Simulation summary

According to r2SCAN ΔSCF on r2SCAN+rVV10 geometries, an O atom (in C5HF6O2; bonded to C, and to 2 Y of the surface) of reacted hexafluoroacetylacetone (enol) (split into C5HF6O2 (on Y) and H (on O)) on bixbyite Y2O3 exposing an adsorbate-free (111) plane (0.52 nm⁻² coverage) (remark: not checked against measurements; other products may be lower) has an initial-state part of the O 1s shift (relative to O bonded to C in gaseous Hhfac) of 0.01 eV.
At the r2SCAN on HSE06 geometries level, a Nb–Si defect pair (Nb_Hf–Si_Hf) in monoclinic HfO2 (No. 14) (-1 charge state, S = 1, near-C1 symmetry) shows a net unpaired spin on all hafnium atoms combined of 0.13 electrons, a net unpaired spin on all niobium atoms combined of 1.42 electrons, a net unpaired spin on all oxygen atoms combined of 0.43 electrons and a net unpaired spin on all silicon atoms combined of 0.02 electrons.
According to DD-RSH-CAM, a substitutional Ca impurity at the Si site (Ca_Si) in sinoite (Si2ON2) (remark: a charge may not be stable; the host's gap may be too wide) has a double donor level (2+/+) above Ev of 1.91 eV and a double donor level (2+/+) below Ec of 6.22 eV.
According to RPBE//rev-vdW-DF2, the reaction AlH(CH3)2* → AlH(CH3)* + CH3* on Al-terminated RuAl(100) precovered with 2.5 Me-amd per nm² (1.61 nm² cell, Me-amd: N,N'-dimethylacetamidinate) (remark: this method puts whole depositions too far uphill) has a reaction energy relative to isolated adsorbed species, without coadsorbate interactions of 0.07 eV.
According to r2SCAN on HSE06 geometries, a C–Hf defect pair (C_Si–Hf_Si) in β-Si3N4 (charge -3, spin 1/2, about C1 symmetry, nucleus: N with 3 Si at 1.69 to 1.81 Å, 2.67 Å from the atom with the most spin) has a ¹⁴N nuclear quadrupole coupling constant of -2.13 MHz and a Voronoi spin population of the atom of 0.031 electrons.
According to rev-vdW-DF2, atomic H adsorbed on Ir(111) precovered with 2.9 PF3 per nm² (1.03 nm² cell) has a shortest adsorbate-to-substrate H–Ir bond distance of 1.60 Å.
At the RPBE on rescaled PBEsol geometries level, a (501) slab of Ni (No. 225) (stepped surface with (100) terraces, unreconstructed) (remark: not checked against measurements) shows a work function φ of 4.50 eV. In experiments on Ni (fcc, Fm-3m), the work function is 5.15 eV.
According to HSE06 ΔSCF on r2SCAN+rVV10 geometries, a C atom (in CH3; bonded to 3 H, and to Si of the surface; one of 2 alike) of reacted InMe3 (split into CH3In (on Si) and 2 × CH3 (on Si)) on clean Si(111) 2×2, adatom/rest-atom reconstructed (0.65 nm⁻² coverage) (remark: its lab check passed, but had no case like this; the real surface's full reconstruction is left out; other products may be lower) has a binding energy Eb of the carbon 1s level with respect to the vacuum level of the surface without adsorbates (calibrated to one measured line) of 288.63 eV.